Calculated properties

* ordered AlP₀.₂₅As₀.₂₅Sb₀.₅ [R3m], [1-100], [11-20] shear strain component = +2.4%: HSE06 calculated smallest direct gap 1.106 eV, energy relative to the unstrained cell 1.898 meV/atom, shear stress 0.999 GPa
* ordered Sr₀.₅Ca₀.₅ZrN₂ [P4mm], with the lattice vectors of SrCaTi₂N₄: PET-OMAD-S (machine-learned potential) (remark: without LO-TO splitting) top optical phonon 890 cm-1